Simulation summary

With MACE-MPA-0 (machine-learned potential), we obtain for ordered Sn0.5Ge0.125Si0.375 (P3m1) a softest optical mode frequency at q = 0 (negative if unstable) of 38.58 cm⁻¹. Calculations on KTlBiH (P3m1) with GGA-PBEsol yield a softest optical mode frequency at q = 0 (negative if unstable) of 82.26 cm⁻¹. With MACE-MPA-0+D3(BJ) (machine-learned potential), we obtain for C6H12N2S4 (P-1) (at 1 GPa) (remark: doubtful: it relaxed to a cell whose proportions differ from the given one's by over 8%) a softest optical mode frequency at q = 0 (negative if unstable) of 45.11 cm⁻¹. Calculations on Ga1 Mo1 Zr4 (P4/mcc) with MACE-MPA-0 (machine-learned potential) yield a softest optical mode frequency at q = 0 (negative if unstable) of 60.23 cm⁻¹. Calculations on Pd1 Pt2 Si2 (P4/mbm) with PET-OMat-S (machine-learned potential) yield a softest optical mode frequency at q = 0 (negative if unstable) of 41.50 cm⁻¹. With PET-OMat-S (machine-learned potential), we obtain for PdAgZnIn (F-43m) a softest optical mode frequency at q = 0 (negative if unstable) of 86.69 cm⁻¹. With CHGNet 0.3.0 (machine-learned potential), we obtain for Cr1 O6 Te1 (P4/mmm) a softest optical mode frequency at q = 0 (negative if unstable) of -276.3 cm⁻¹. Calculations on Ni5 Zn1 (P-62m) with MACE-MPA-0 (machine-learned potential) yield a softest optical mode frequency at q = 0 (negative if unstable) of 124.9 cm⁻¹. With GGA-PBEsol, we obtain for Ag4 Al1 Cu3 (I4/mmm) a softest optical mode frequency at q = 0 (negative if unstable) of 89.27 cm⁻¹. With PET-MAD-S 1.6 (machine-learned potential), we obtain for In1 Po2 Sc1 (P-3m1) a softest optical mode frequency at q = 0 (negative if unstable) of 34.72 cm⁻¹. Calculations on Cu1 In1 Mg2 S4 (I-42m) with GGA-PBEsol yield a softest optical mode frequency at q = 0 (negative if unstable) of 80.09 cm⁻¹. Calculations on Br3 Rb2 Tl1 (Immm) with PET-OMat-S (machine-learned potential) yield a softest optical mode frequency at q = 0 (negative if unstable) of 21.49 cm⁻¹. With PET-OMat-S (machine-learned potential), we obtain for Rb3 Se1 Ta1 Te3 (R3m) a softest optical mode frequency at q = 0 (negative if unstable) of 31.11 cm⁻¹. With HSE06+D3(BJ), we obtain for monoclinic CBr4 (C2/c) (at a pressure of 8 GPa) a softest optical mode frequency at q = 0 (negative if unstable) of 30.35 cm⁻¹. Calculations on RbGdSeS (P2/m) with r²SCAN yield a softest optical mode frequency at q = 0 (negative if unstable) of 52.02 cm⁻¹. With r2SCAN+D3(BJ), we obtain for C11H12FIN4O3 (P1) (at 1 GPa) a softest optical mode frequency at q = 0 (negative if unstable) of 49.55 cm⁻¹. Calculations on Ba2 Mg1 S4 Sr1 (P2/m) with GGA-PBEsol yield a softest optical mode frequency at q = 0 (negative if unstable) of 44.91 cm⁻¹. Calculations on Hf2SnO (Cc) with MACE-MPA-0 (machine-learned potential) yield a softest optical mode frequency at q = 0 (negative if unstable) of 36.94 cm⁻¹. With MACE-MPA-0 (machine-learned potential), we obtain for Mo2 Ni8 Rh1 (C2/m) a softest optical mode frequency at q = 0 (negative if unstable) of 122.3 cm⁻¹. With HSE06, we obtain for Al1 Co1 Mn1 Pt1 (F-43m) a softest optical mode frequency at q = 0 (negative if unstable) of 174.0 cm⁻¹. With r2SCAN+D3(BJ), we obtain for C2H7N3O2 (P-1) (at a pressure of 3 GPa) a softest optical mode frequency at q = 0 (negative if unstable) of 89.30 cm⁻¹. With r²SCAN, we obtain for Cs1 H3 Sr1 (Pm-3m) (+1% strain applied along the [001] axis) a softest optical mode frequency at q = 0 (negative if unstable) of 66.93 cm⁻¹. With MACE-MPA-0 (machine-learned potential), we obtain for Ga8 Sr1 Y1 (C2/m) (remark: doubtful: it relaxed to a cell whose proportions differ from the given one's by over 8%) a softest optical mode frequency at q = 0 (negative if unstable) of 34.62 cm⁻¹. With PET-MAD-S 1.6+D3(BJ) (machine-learned potential), we obtain for C5H3Br2N (Fmm2) a softest optical mode frequency at q = 0 (negative if unstable) of 26.61 cm⁻¹. Calculations on HfPtS2Se2 (Cm) with optB88-vdW yield a softest optical mode frequency at q = 0 (negative if unstable) of 58.12 cm⁻¹. With MACE-MPA-0 (machine-learned potential), we obtain for Ag1 Cu1 Se3 (C2) a softest optical mode frequency at q = 0 (negative if unstable) of 26.25 cm⁻¹. Calculations on Mn2NiSn (P4/mmm) with MACE-MPA-0 (machine-learned potential) yield a softest optical mode frequency at q = 0 (negative if unstable) of 117.1 cm⁻¹. With MACE-MPA-0 (machine-learned potential), we obtain for Ir5 Mn1 V4 (P4/mmm) a softest optical mode frequency at q = 0 (negative if unstable) of 45.19 cm⁻¹. Calculations on Au2 Co2 O6 Te1 (C2/m) with MACE-MPA-0 (machine-learned potential) yield a softest optical mode frequency at q = 0 (negative if unstable) of 65.60 cm⁻¹. Calculations on Ag4 Ni1 (I4/mmm) with EAM (force field) yield a softest optical mode frequency at q = 0 (negative if unstable) of 68.90 cm⁻¹. Calculations on C28H22O2S4 (P2_1/c) (at a pressure of 1 GPa) with rVV10 yield a softest optical mode frequency at q = 0 (negative if unstable) of 17.05 cm⁻¹. With GGA-PBEsol, we obtain for Hf1 Mn2 Mo1 O8 (Cmmm) a softest optical mode frequency at q = 0 (negative if unstable) of 108.6 cm⁻¹.